Simulation summary

According to PW91, ordered Na0.5Li0.5Ta0.5Nb0.5O3 (R3, no. 146) (remark: doubtful: it includes the strain energy of another functional's geometry) has an energy of mixing from NaLiNb2O6 and NaLiTa2O6 in the R3 structure of 2.722 meV/atom.